Calculated properties

HISS gives the (10-10) surface of Pt3Bi4Te2 [P31m] (6.1 Å film) a calculated band gap of 0.00 eV. HSEsol predicts that ScAu [Pm-3m] has a calculated band gap of 0.00 eV. In the lab, it shows a band gap of 0 eV (CsCl type, a metal, no gap).